Simulation summary

compound; symmetry; method; C_abs/V of a small sphere in water (400–700 nm) [μm²/μm³]; C_abs/V of a small sphere in water (700–1350 nm) [μm²/μm³]
RhPdZnIn; F-43m; r2SCAN; 24; 7.9
Sc3Ga2Al; P4/mmm; r2SCAN; 13; 3.1
Hf6PdSe2; P-62m; r2SCAN; 14; 4.0
YMgAl4; Immm; r2SCAN; 9.3; 3.7